We ran PBE on BaTaO3 (space group No. 221) and found that its density of states within about 0.4 eV of the Fermi level is 0.246 states/eV per atom.